Simulation summary

Q: What does r2SCAN+rVV10 with HSE06 band edges give for As_Se in orthorhombic Bi2Se3 (Wyckoff position 4c at (0.37, 0.25, 0.55), growth conditions giving the defect its lowest formation energy)?
A: The formation energy with Fermi level in mid gap is 0.70 eV.

Q: What does r2SCAN+rVV10 give for a (10-1)-oriented InSb2S4Cl surface [#12] (outermost layer SCl, subsurface Sb, from the bulk band edges)?
A: The electron affinity is 4.2 eV.

Task: estimate the hybrid DFT (HSE06) result for Ge_S in 2H-WS2.
Answer: emission width at 300 K (hole capture at charge -2) 0.21 eV

Q: What does DFT (r2SCAN) give for LaY3S6 [P21/m]?
A: The energy of formation is -2.5 eV per atom.